Formula	Space group	Functional	Remark	Result
RuGa2(010) on a SiO2(101) [P41212] substrate	-	r2SCAN+rVV10 with HSE06 band edges	-	valence offset (film less substrate) 4.21 eV; conduction offset (film less substrate) -2.76 eV
MgTe2(100) on a BaSiF6(10-10) substrate	-	r2SCAN+rVV10 with HSE06 band edges	-	valence offset (film less substrate) 5.76 eV; conduction offset (film less substrate) -2.81 eV
InSb(100) contacted by monoclinic MoO2(010)	-	r2SCAN+rVV10 with HSE06 band edges	this method failed a lab check: a barrier's change between two metals on one substrate	electron barrier 0.211 eV; hole barrier -0.122 eV
NiWO4(120)/TaON(100) interface	-	r2SCAN+rVV10	-	work of separation 1.18 J/m²; shortest distance across 1.99 Å; interface dipole 0.384 eV
Fm-3m Ar(100) on Pnma Sr2Ge(001)	-	r2SCAN+rVV10 with HSE06 band edges	-	valence offset (film less substrate) -8.69 eV; conduction offset (film less substrate) 0.939 eV
TiN(100)/CuAl2(101) interface	-	r2SCAN+rVV10	-	work of separation 1.27 J/m²; shortest distance across 1.96 Å; contact potential -1.85 eV
Cs2Se3(010) on a GaAs(110) substrate, fit 4	-	r2SCAN+rVV10 with HSE06 band edges	-	valence offset (film less substrate) 0.504 eV; conduction offset (film less substrate) 0.836 eV
BaBiO3(10-1) contacted by AcH2(110)	-	r2SCAN+rVV10 with HSE06 band edges	this method failed a lab check: a barrier's change between two metals on one substrate	electron barrier -0.362 eV; hole barrier 0.950 eV
Xe(100) on a SiB3(100) substrate, fit 2	-	r2SCAN+rVV10 with HSE06 band edges	-	valence offset (film less substrate) -2.70 eV; conduction offset (film less substrate) 2.08 eV
NiSi2(110)/Ca2Ta2O7(110) interface	-	r2SCAN+rVV10	this method failed a lab check: work of separation	work of separation 0.806 J/m²
GaS(0001)/BeSe(111)A interface	-	r2SCAN+rVV10	-	work of separation 0.336 J/m²; shortest distance across 2.60 Å; interface dipole -0.902 eV
amorphous SiO2/HfO2 with a mixed-oxide dipole layer (50% Ba, 50% Nb)	-	DFT-r2SCAN	a learned potential made the glass	threshold shift -0.804 V; added thickness 3.20 Å; energy per cation from its crystalline oxide -1.07 eV
CuScS2(11-20) contacted by hexagonal NbN(10-10)	-	r2SCAN+rVV10 with HSE06 band edges	this method failed a lab check: a barrier's change between two metals on one substrate	electron barrier 1.15 eV; hole barrier 0.702 eV
Pm-3m TmTl(100) on Pnma SrHfO3(010)	-	r2SCAN+rVV10 with HSE06 band edges	this method failed a lab check: a barrier's change between two metals on one substrate; 4f levels left out	electron barrier 0.729 eV; hole barrier 5.01 eV
Ca2SnO4(101)/AlP(110) interface	-	r2SCAN+rVV10	-	work of separation 1.38 J/m²; shortest distance across 1.75 Å; interface dipole -1.75 eV
TaRu(110)/ZrSi(111) interface	-	r2SCAN+rVV10	-	work of separation 3.92 J/m²; shortest distance across 2.55 Å; contact potential 0.456 eV
Cr(110)/rock salt-structured TiN(001) interface	-	r2SCAN+rVV10	-	work of separation 2.43 J/m²; work of adhesion (at most twice the metal's surface energy) 2.43 J/m²; contact angle 103 degrees; spacing 2.22 Å
Fm-3m Al(111) on Cm ScAl3N4(010) [wurtzite (11-20)]	-	r2SCAN+rVV10	this method failed a lab check: work of separation	work of separation 1.78 J/m²
InS(100) on a CuAlS2(101) substrate	-	r2SCAN+rVV10 with HSE06 band edges	-	valence offset (film less substrate) -0.643 eV; conduction offset (film less substrate) -1.89 eV
Be3Ir on amorphous Al2O3	-	DFT-r2SCAN	a learned potential made the glass; this method failed a lab check: effective work function on HfO₂	effective work function 3.69 eV
NiGe/Cd2SeTe(001) interface	-	r2SCAN with HSE06 band edges	this method failed a lab check: a barrier's change between two contacts on one III–V crystal; this method failed a lab check: a barrier's change between two nitrides or other such compounds on Si or Ge	electron barrier 0.123 eV; hole barrier 0.974 eV
In(001)/SrSn(111) interface, fit 4	-	r2SCAN+rVV10	-	work of separation 0.995 J/m²; shortest distance across 2.99 Å; contact potential 0.567 eV
P63/mmc Pt2B(10-10) on P4/nmm AgLaOS(001)	-	r2SCAN+rVV10	this method failed a lab check: work of separation	work of separation 1.89 J/m²
TiB	Pnma	DFT-r2SCAN	-	net moment 0.00 μB/atom